Calculated properties

Q: What does DFT-r2SCAN give for HgCu$_{2}$Sr$_{2}$O$_{2}$Se$_{2}$ (space group I4/mmm)?
A: The formation energy is -1.25 eV atom⁻¹.

Task: estimate the SevenNet-0 (machine-learned potential) result for AlCsC$_{2}$S$_{5}$O (space group P1).
Answer: formation energy -0.54 eV atom⁻¹

Q: What does DFT-PBEsol give for NbTaCa$_{4}$N$_{6}$ (space group C2)?
A: The transverse sound velocity v$_{t}$ of the polycrystalline aggregate is 3.340 km/s and the Θ$_{D}$ (elastic) is 450.6 K.

Task: estimate the PET-OMAD-S (machine-learned potential) result for GaAl$_{2}$Zr$_{6}$C$_{3}$ (space group C2/m) (-3% (001) biaxial strain, out-of-plane dimension fixed).
Answer: lowest zone-centre optic mode frequency (negative when imaginary) 102.2 cm-1

Q: What does rev-vdW-DF2 give for AgNb$_{2}$ (space group C2/m)?
A: The electronic DOS in a window of about ±0.4 eV centered on the Fermi energy is 0.701 states/eV per atom.

Task: estimate the DFT-HSE06 result for CsRbS (space group P4/nmm).
Answer: computed bandgap 2.83 eV

Q: What does PET-OMat-S (machine-learned potential) give for InNbMg$_{2}$ (space group P4/mmm)?
A: The compression modulus is 77 GPa.

Task: estimate the DFT-HSE06 result for WTaHf$_{2}$C$_{4}$ (space group Cmmm).
Answer: electronic DOS in a window of about ±0.2 eV centered on the Fermi energy 0.247 states/eV per atom

Q: What does optB88-vdW give for Cd$_{3}$HgO$_{4}$ (space group Pmmm) (-1.5% axial strain in the [010] direction)?
A: The mean atomic volume is 13.8 Å³/atom.

Task: estimate the DFT-HSE06 result for inverse perovskite AlSc$_{3}$N (remark: doubtful: it includes the strain energy of another functional's geometry).
Answer: formation energy -1.19 eV atom⁻¹

Task: estimate the DD-r2SCANH result for K$_{3}$CsH$_{4}$ (space group I4/mmm) (at a pressure of 3 GPa).
Answer: computed direct gap E$_{g}$,dir 4.973 eV

Task: estimate the RPA@r2SCAN result for CdCaH$_{2}$O$_{2}$F$_{2}$ (space group Pm).
Answer: formation energy -2.22 eV atom⁻¹

Task: estimate the DFT-r2SCAN result for Zn$_{2}$Mg$_{3}$O$_{5}$ (space group R-3m) (biaxial ε$_{∥}$ = +0.8%, (0001) plane).
Answer: unit-cell parameter a 3.018 Å, c 36.38 Å, volumetric mass density 4.926 g/cm³, mean nearest-neighbor separation 2.113 Å, distance from oxygen to the closest atom in its first coordination shell 2.102 Å and first-shell O bond distance (max.) 2.146 Å

Task: estimate the DFT-PBEsol result for WCo3AlCu (space group I4/mmm).
Answer: mean atomic volume 11.6 Å³/atom

Task: estimate the r2SCAN+rVV10 result for V$_{3}$Te$_{2}$ (space group I4/mmm).
Answer: lowest zone-centre optic mode frequency (negative when imaginary) 43.02 cm-1

Q: What does DFT-r2SCAN give for TiNi2P2 (space group P-3m1)?
A: The unscreened plasma energy averaged over polarisation directions is 5.360 eV, the basal-plane Drude plasma energy ħω_p is 5.138 eV, the free-carrier plasma energy in the c direction is 5.779 eV, the orientation-averaged ρλ product is 7.491 10⁻¹⁶ Ω m², the basal-plane resistivity scaling figure of merit (ρ$_{0λ}$) is 7.979 10⁻¹⁶ Ω m² and the c-axis resistivity scaling figure of merit (ρ$_{0λ}$) is 6.674 10⁻¹⁶ Ω m².